First-principles data

vdW-DF3-opt1 predicts that the Ca3ZrPd4 (110) surface in P4/mmm (12.0 Å slab) (remark: doubtful: it includes the strain energy of another functional's geometry) has a surface energy of 1.05 J m-2.
DFT-PBEsol gives a slab model of the (110) surface of Pt8Pd (≈12-Å-thick layer, film plane {100} in the underlying cubic frame, outermost Pt exchanged for Ru) an electronic DOS in a window of about ±0.2 eV centered on the Fermi energy of 1.387 states/eV per atom.
DFT-r2SCAN gives the Au2Cu3InSn6 (11-20) surface in R-3 (7.5 Å slab) a workfunction of 4.42 eV.
DFT-PBEsol gives the neutral V_O defect (next to 1 Si and 3 Zn) in MgZn3Si2O8 in Imm2 (28-atom host supercell, chemical potentials taken from the elemental phases) a formation energy of 4.47 eV.
MS1 predicts that Ni substituting for Co (next to 7 Si and 1 V) in VCo2Si3 in R3m (1 in 8) (remark: doubtful: it includes the strain energy of another functional's geometry) has a substitution energy of -0.17 eV.
DFT-r2SCAN predicts that Ge substituting for As in LaAsO4 in I41/a (1 in 4) has a substitution energy of 1.38 eV.
PET-MAD-S 1.6 (machine-learned potential) predicts that the GaAl4P2As3 (100) surface in I-4m2 (7.9 Å slab) has a surface energy of 0.87 J m-2.
r2SCAN+SOC gives RbLi2BiCl6 in R-3 (remark: doubtful: it includes the strain energy of another functional's geometry) a formation energy from the elements of -1.72 eV atom⁻¹.
vdW-DF3-opt1 gives the GaAl4AsSb4 (010) surface in Imm2 (10.7 Å slab) an E_vac − E_CBM of 4.27 eV.
DFT-PBEsol gives a neutral Be vacancy in MgBe2P2 in P-3m1 (45-atom cell, from the pure elements) a formation energy of 1.88 eV.
BEEF-vdW gives the (11-20) surface of Hf2GaC in P63/mmc (8.1 Å film) a workfunction of 3.45 eV.
HSE06+D3 predicts that a 2D sheet of PtSSe in C2/m (layer count 1) has an E_vac − E_CBM of 4.24 eV.
DFT-r2SCAN predicts that the La_Mo defect in vanadyl molybdate (VMoO5) in P4/n (substituted fraction x = 1/4) (remark: doubtful) has a substitution energy of -2.30 eV.
DFT (LDA) gives ZrCu6Ga6 in Immm (remark: doubtful: it includes the strain energy of another functional's geometry) a formation energy from the elements of -0.29 eV atom⁻¹.
r2SCAN+SOC gives the Hf_Zr defect (8-fold site) in ZrNiCuAl in P-6m2 (substituted fraction x = 1/8) a substitution energy of 0.05 eV.
HSE12 predicts that the (10-10) surface plane of argentous fluoride (AgF) in P63/mmc (13.2 Å slab) (remark: doubtful) has an E_vac − E_CBM of 4.96 eV.
DFT-PBEsol gives Na2MnBr2Cl2 in Pmm2 (remark: doubtful) an effective mass of electrons of 2.21 mₑ.
DD-RSH-CAM predicts that Eu substituting for K in KNbO3 in P4mm (1 in 6) has a computed highest occupied to lowest unoccupied eigenvalue gap of 0.000 eV.
DFT-PBEsol predicts that the neutral V_Y defect (6-fold site) in Y2SSe2 in Cmcm (simulation box of 30 atoms) has a computed highest occupied to lowest unoccupied eigenvalue gap of 0.000 eV.
PET-OMAD-S (machine-learned potential) gives Ta2Sn in I4/mmm a formation energy from the elements of -0.02 eV atom⁻¹.
PBEsol+DMFT predicts that the Ru_Pb defect in pyrite-type plumbic oxide (substituted fraction x = 1/8) has a largest long-lived d-shell local moment in the paramagnetic state of 2.012 μB and a maximum short-time (τ = 0) d-shell moment of 2.382 μB.
HSEsol predicts that the neutral Ru_W defect in TiNbWRu in Pmmm (simulation box of 32 atoms) has an electronic DOS in a window of about ±0.4 eV centered on the Fermi energy of 0.449 states/eV per atom.
PET-OMAD-S (machine-learned potential) gives Zr2AlSi2 in C2/c a wavenumber of the lowest-lying optical phonon at the Brillouin zone centre (negative if imaginary) of 116.3 cm⁻¹.
BLYP gives the neutral V_Br defect in TlCdSbBr6 in P312 (simulation box of 27 atoms) (remark: doubtful) a computed widest DOS gap near the Fermi level E_F of 1.319 eV.